Calculated properties

NiSi (Pnma), free-standing 1.17 nm thick (010) film, 7 atomic layers, 300 K, current along [100]
functional: DFT (r2SCAN)
remark: not checked against measurements
Sharvin conductance per width GSh/W at a Fermi-level offset of -0.2 eV: 9.39 G₀/nm
Sharvin conductance per width GSh/W at a Fermi-level offset of -0.1 eV: 9.22 G₀/nm
Sharvin conductance per width GSh/W at a Fermi-level offset of +0.1 eV: 9.43 G₀/nm
Sharvin conductance per width GSh/W at a Fermi-level offset of +0.2 eV: 9.13 G₀/nm

molybdenum phosphide (P-6m2), free-standing (10-10) slab, 1.12 nm thick,, asymmetric slab of 8 atomic layers, ordered H adlayer of 9.7 atoms/nm² on the P-terminated top surface, T = 300 K, transport along [1-210]
functional: RPBE on rescaled r2SCAN geometries
remark: not checked against measurements
conductance per unit width in the ballistic limit: 7.26 G₀/nm
specific ballistic conductance Gb/A: 0.498 ×10¹⁵ S/m²
ratio of ballistic conductance per cross-sectional area to that of the bulk: 0.825
fraction of bulk conductivity at the same constant scattering time: 0.580
ballistic conductance relative to the clean film along the same crystal direction: 0.890

molybdenum (Im-3m), free-standing (110) slab, 0.22 nm thick,, 1 monolayer, 300 K, transport along [1-1-1]
functional: RPBE on rescaled r2SCAN geometries
remark: not checked against measurements; the relaxation wasn't fully converged; functionals differ widely on its moments
Sharvin conductance per width GSh/W at a Fermi-level offset of -0.2 eV: 9.95 G₀/nm
Sharvin conductance per width GSh/W at a Fermi-level offset of -0.1 eV: 10.5 G₀/nm
Sharvin conductance per width GSh/W at a Fermi-level offset of +0.1 eV: 10.9 G₀/nm
Sharvin conductance per width GSh/W at a Fermi-level offset of +0.2 eV: 11.1 G₀/nm

trimolybdenum silicide (Pm-3n), free-standing (110) slab, 0.78 nm thick,, 9-atomic-layer slab, Si termination on both surfaces, 300 K, current ∥ [1-10]
functional: PBEsol on rescaled r2SCAN geometries
remark: not checked against measurements
Sharvin conductance per width GSh/W at a Fermi-level offset of -0.2 eV: 4.78 G₀/nm
Sharvin conductance per width GSh/W at a Fermi-level offset of -0.1 eV: 5.75 G₀/nm
Sharvin conductance per width GSh/W at a Fermi-level offset of +0.1 eV: 4.78 G₀/nm
Sharvin conductance per width GSh/W at a Fermi-level offset of +0.2 eV: 5.13 G₀/nm

MoSi2 (I4/mmm), free-standing 0.59 nm thick (101) film, 6 atomic layers, both faces Si-terminated and cut 0.99 Å above the next Mo layer, with 7.4 O atoms/nm² adsorbed in an ordered layer on the top face, 300 K, current along [1-1-1]
functional: PBEsol on rescaled r2SCAN geometries
remark: not checked against measurements
Sharvin conductance per width GSh/W at a Fermi-level offset of -0.2 eV: 3.53 G₀/nm
Sharvin conductance per width GSh/W at a Fermi-level offset of -0.1 eV: 4.70 G₀/nm
Sharvin conductance per width GSh/W at a Fermi-level offset of +0.1 eV: 2.83 G₀/nm
Sharvin conductance per width GSh/W at a Fermi-level offset of +0.2 eV: 2.92 G₀/nm

copper dialuminide (I4/mcm), free-standing (110) slab, 0.99 nm thick,, atomic layers: 9, termination: Al on both faces, as-cut spacing to next Al layer: 1.35 Å, adsorbate: ordered H on top face, coverage: 4.9 atoms/nm², temperature: 300 K, transport direction: [1-1-1]
functional: PBEsol on rescaled r2SCAN geometries
remark: not checked against measurements
conductance per unit width in the ballistic limit: 8.73 G₀/nm
specific ballistic conductance Gb/A: 0.682 ×10¹⁵ S/m²
ratio of ballistic conductance per cross-sectional area to that of the bulk: 0.694
fraction of bulk conductivity at the same constant scattering time: 0.442
ballistic conductance relative to the clean film along the same crystal direction: 0.704

IrAl (Pm-3m), free-standing (111) slab, 0.78 nm thick,, 9-atomic-layer slab, Al termination on both surfaces, 300 K, current ∥ [10-1]
functional: DFT (r2SCAN)
remark: not checked against measurements
Sharvin conductance per width GSh/W at a Fermi-level offset of -0.2 eV: 6.99 G₀/nm
Sharvin conductance per width GSh/W at a Fermi-level offset of -0.1 eV: 6.69 G₀/nm
Sharvin conductance per width GSh/W at a Fermi-level offset of +0.1 eV: 5.96 G₀/nm
Sharvin conductance per width GSh/W at a Fermi-level offset of +0.2 eV: 6.01 G₀/nm

platinum (Fm-3m), free-standing (111) slab, 4.07 nm thick,, conduction along [1-21] at 300 K, 18 atomic planes thick
functional: PBEsol + non-self-consistent spin-orbit coupling
remark: not checked against measurements
conductance per unit width in the ballistic limit: 78.5 G₀/nm
specific ballistic conductance Gb/A: 1.50 ×10¹⁵ S/m²
ratio of ballistic conductance per cross-sectional area to that of the bulk: 0.843
fraction of bulk conductivity at the same constant scattering time: 0.747